DFT results

According to DD-r²SCAN, Os on Mg's site in MgO (space group Fm-3m) (net spin 2 μB at charge +2 and 1 μB at charge +1) (remark: such values missed their lab check) has a lattice relaxation energy in charge state +2, starting from the relaxed structure of charge state +1 of 1.24 eV, a Huang–Rhys S of the final charge state +2 after a vertical transition at the geometry of charge state +1 of 15, an effective mode energy in charge state +2, one-dimensional +2/+1 configuration coordinate of 80 meV, a lattice relaxation energy in charge state +1, starting from the relaxed structure of charge state +2 of 1.25 eV, a Huang–Rhys S of the final charge state +1 after a vertical transition at the geometry of charge state +2 of 15 and an effective mode energy in charge state +1, one-dimensional +2/+1 configuration coordinate of 78 meV.
At the r²SCAN-D4/SMD//B3LYP-D4 level, Ta–O bond cleavage in TaO(OH)₂-OTaO(OH)₂ (Ta₂O₅ cluster model) by HF₂⁻ and NH₄⁺ in aqueous solution (alternative to the lowest reaction path found, bond from metal to entering group formed first, 3 extra explicit waters, c(etchant) = 1 mol/L, etchant fragments already together) (remark: this method missed its lab check; the vibrations don't confirm a saddle; the metal has fewer neighbors than in many solids, so may react far more easily than its film; the metal may hold too few waters; ωB97M-V's barriers on metals are below measured ones; forms with a further bridge, which can be much lower, were left out) shows a maximum Gibbs energy rise from the reactants or any minimum to a later transition state at 25 °C of 73.7 kJ/mol.
According to HISS, nitrogen substituting for oxygen together with added fluorine near the amorphous SiO₂/amorphous InGaZnO₄ interface (z = 6.5 Å into amorphous InGaZnO₄, with z = 0 at interface 1) (remark: one site in one model; its depth differs with its charge; not checked against measurements) has a binding energy of F relative to a free F atom (positive if bound), charge state -1 before and after binding of 2.83 eV and a F binding energy with EF at the conduction band edge of a-InGaZnO₄ (free-atom reference, positive = bound) of 4.13 eV.
At the RPBE on r²SCAN geometries level, silver diffusion by exchange with a vacancy in titanium disilicide (space group Cmcm) (replacing titanium, paired with a titanium vacancy, with a < c < b) (remark: not checked against measurements; an upper bound; activation energies built on it missed their lab check) shows a migration barrier Em (∥ [001]) of 4.01 eV, an upper bound on Em for in-plane migration in (010) of 4.95 eV and a peak energy of the highest impurity–vacancy exchange step, measured from the most strongly bound impurity–vacancy pair of 2.92 eV.
At the r²SCAN level, Cl trapped at a vacancy of C in Ti2CN (space group I41/amd) (Cl next to 6 Ti and 5 N and 7 C, one N atom moved from its own site to a site of C) shows a Cl vibrational energy ħω (lowest of three modes, frozen host lattice) of 42 meV, a ħω_2 of Cl in the frozen host (ω1 ≤ ω2 ≤ ω3) of 43 meV and a highest vibrational mode energy ħω of Cl (host atoms fixed) of 44 meV.
At the r²SCAN level, an O atom (bonded to 1 Ga and 3 Zn; 3.30 Å from the defect) at an O vacancy with one H 3.7 Å away (charge -1; as H on metal; the missing O was bonded to 2 Ga and 1 Zn; the metals nearest to the vacant site are Zn at 1.4 Å, In at 1.9 Å, Zn at 2.3 Å, Ga at 3.0 Å and Zn at 3.3 Å) in amorphous In-Ga-Zn oxide (In:Ga:Zn = 1:1:2) (remark: not checked against measurements; a learned potential made the glass; metals trap two of the electrons, and in HSE06 such forms are almost never as stable as charge +1; without the cell's charged background, about 0.2 eV higher per unit of positive charge; with the core hole its sign may differ) shows an O 1s XPS binding energy shift (initial-state approximation) referenced to the mean of all O sites in the defect-free film of 0.28 eV and a change in the atom's initial-state O 1s binding energy on introducing the defect of -0.41 eV.
According to optB88-vdW//rev-vdW-DF2, the reaction MoO2(acac)2* → MoO(acac)2* + O* on Mo(110) precovered with 1.1 acac per nm² (1.75 nm² cell, acac: acetylacetonate) (remark: the same calculation in rev-vdW-DF2 missed its lab check on clean surfaces' barriers; the saddle has no imaginary mode on a rigid slab; the search may have missed a lower arrangement of the layer; the clean surface's value is doubtful) has a coverage-induced shift of the transition-state energy from its clean-surface value, both relative to the gas phase of -0.07 eV.
According to r²SCAN, a Zn atom (with a share of the trapped electrons; neighbours O at 1.88, 2.04 and 2.27 Å; nearest metal In at 2.80 Å; 1.6 Å from the defect) at an O vacancy with one H 2.6 Å away (charge -1; as H on metal; the missing O was bonded to 2 In and 2 Zn; the metals nearest to the vacant site are Zn at 1.6 Å, In at 1.9 Å, In at 2.1 Å, Zn at 2.5 Å and Zn at 3.5 Å) in In-Ga-Zn oxide (amorphous, 2:1:1 metal atomic ratio) (remark: not checked against measurements; a learned potential made the glass; metals trap two of the electrons, and in HSE06 such forms are almost never as stable as charge +1; without the cell's charged background, about 0.2 eV higher per unit of positive charge; with the core hole its sign may differ) has a Zn 1s XPS binding energy shift (initial-state approximation) referenced to the mean of all Zn sites in the defect-free film of 1.09 eV and a change in the atom's initial-state Zn 1s binding energy on introducing the defect of 1.20 eV.